Calculated properties

r2SCAN gives BaAu2SnSe4 (P422) (remark: another defect is cheaper) a minimum site-exchange energy of two unlike atoms of 2.05 eV.
r2SCAN+rVV10 predicts that RaHfS3 (Pnma) (elements: metals) has a minimum site-exchange energy of two unlike atoms of 5.09 eV.
r2SCAN gives Sc2Co3Al9 (C2/c) (elements: metals) a minimum site-exchange energy of two unlike atoms of 1.65 eV.
r2SCAN gives Ti3Cu4Sn4 (I-42m) (elements: metals) a minimum site-exchange energy of two unlike atoms of 1.85 eV.